Calculated properties

1. Cr4PdGaS8 [F-43m]: DFT (r2SCAN) lowest Γ-point phonon frequency excluding acoustic modes (imaginary reported as negative) -102.3 cm⁻¹
2. AgRhCu3 [P2/m]: DFT (PBEsol) atomic volume 13.0 A^3/atom
3. W3Nb [Ama2]: SevenNet-l3i5 (machine-learned potential) atomic volume 16.8 A^3/atom
4. Ni3SnN [Pm-3m]: HSEsol N(E) within ~0.4 eV of EF 0.338 states/eV per atom, highest Gamma-point phonon wavenumber of the calculated cell 588.0 cm⁻¹
5. Fr2RhF5 [P4/mmm]: DFT-LDA N(E) within ~0.2 eV of EF 0.817 states/eV per atom, degree of spin polarisation around EF -34.65 %, largest local magnetic moment (spin contribution) 0.233 μ_B
6. Mg2GeSe4 [I-42m]: PBEsol+D3 (remark: doubtful: it relaxed to a cell whose proportions differ from the given one's by over 8%) calculated direct gap Eg,dir 1.869 eV [experimental value: Mg2GeSe4 (orthorhombic, Pnma): band gap 2.02 eV (single crystal)]
7. HfCuGe [P-6m2]: r2SCAN+rVV10+SOC formation energy -0.47 eV/atom
8. MgSnN2 [I-42d]: DFT (r2SCAN) volumetric mass density 5.094 g/cm³, mean nearest-neighbour (NN) spacing 2.080 angstrom, a-axis length 4.828 angstrom, c lattice constant 9.569 angstrom, average N-site bond length (4 nearest neighbors) 2.084 angstrom
9. Mg6ZnO7 [R-3m], at 8 GPa: DFT (PBEsol) (remark: without LO-TO splitting) ω_max(Γ) 715 cm⁻¹
10. NbCd2 [P6/mmm]: r2SCAN+rVV10 atomic volume 19.4 A^3/atom
11. rock-salt BaO [Fm-3m], +4.5% shear strain between [001] and [110]: DFT (PBEsol) lowest Γ-point phonon frequency excluding acoustic modes (imaginary reported as negative) 75.94 cm⁻¹
12. 3R-NbS2, (0001) biaxial strain, ε = +1%: DFT (r2SCAN) N(E) within ~0.2 eV of EF 0.968 states/eV per atom, average Fermi velocity 2.077 10⁵ m/s
13. ordered Mg0.2Hg0.8S0.8Se0.2 [R3m], (0001) biaxial strain, ε = -1.6%: hybrid DFT (HSE06) calculated direct gap Eg,dir 0.779 eV, strain-induced change in total energy 4.148 meV atom⁻¹, ⟨σ∥⟩ (tension positive) -1.599 GPa
14. LiBa4AuC2O10 [I-42m]: DFT (r2SCAN) hole conductivity effective mass (directional harmonic mean) 4.569 m_0
15. ordered Mg0.5Cd0.5S0.5Se0.5 [P3m1], P = 3 GPa: M06-SX calculated direct gap Eg,dir 2.442 eV
16. CaPbWO6 [P312], with the lattice vectors of SrPbWO6: HISS calculated direct gap Eg,dir 3.511 eV
17. MoCuZn2 [P4/mmm]: DFT (PBEsol) incompressibility 166 GPa
18. ordered NbS0.5Se1.5 [P3m1]: rVV10 lowest Γ-point phonon frequency excluding acoustic modes (imaginary reported as negative) 26.70 cm⁻¹
19. Rb5AgO2Te [P4/mmm]: WC (remark: doubtful: it includes the strain energy of another functional's geometry) formation energy -0.98 eV/atom
20. γ′-Ni3Al [Pm-3m], +3.6% biaxial strain in the (110) plane: HISS calculated bandgap 0.00 eV [experimental value: unstrained Ni3Al (Cu3Au type, Pm-3m): band gap 0 eV (a metal, no gap)]
21. zinc-blende CdS [F-43m]: AFQMC incompressibility 65 GPa [experimental value: CdS (hexagonal, P63mc): bulk modulus 61.4 GPa (single crystal, 293 K, Reuss value from single-crystal elastic constants)]
22. Sc6Ru2Li3Ag [I4mm]: DFT (r2SCAN) atomic volume 19.5 A^3/atom
23. CoCuAl2 [P4/mmm]: PBEsol+DMFT max. long-lived d moment (PM state) 0.270 μ_B, instantaneous d-shell moment (maximum over sites) 1.331 μ_B, m*/m_band 1.426
24. Rb2HfCl4Br2 [I4/m]: rSCAN calculated bandgap 4.21 eV